Simulation summary

| crystal | case | functional | shortest Pt–Si bond length, q = -4 [Å] |
|---|---|---|---|
| hafnon (HfSiO4) | Pt_i | DD-RSH-CAM | 2.32 |